Computed values

Compound  Space group  Method  Result
ullmannite-type BiIrSe  -  r²SCAN  Bi phonon band center 120 cm^-1; Ir phonon band center 136 cm^-1; Se phonon band center 187 cm^-1
ZrTa2N  P4/nmm  r²SCAN  Zr phonon band center 185 cm^-1; Ta phonon band center 134 cm^-1; N phonon band center 478 cm^-1
Ca4TbO(BO3)3  Cm  r²SCAN  Ca phonon band center 226 cm^-1; Tb phonon band center 131 cm^-1; B phonon band center 903 cm^-1; O phonon band center 461 cm^-1
L11 PtCu  -  r²SCAN  Pt phonon band center 126 cm^-1; Cu phonon band center 156 cm^-1
pyrochlore Sm2Tc2O7  -  r²SCAN  Sm phonon band center 128 cm^-1; Tc phonon band center 244 cm^-1; O phonon band center 428 cm^-1
CaB2S4  Pbcn  r²SCAN  Ca phonon band center 130 cm^-1; B phonon band center 641 cm^-1; S phonon band center 261 cm^-1
Sr2DyRuO6  P21/c  r²SCAN  Sr phonon band center 126 cm^-1; Dy phonon band center 150 cm^-1; Ru phonon band center 271 cm^-1; O phonon band center 393 cm^-1
LaDy3S6  P21/m  r²SCAN  La phonon band center 110 cm^-1; Dy phonon band center 106 cm^-1; S phonon band center 231 cm^-1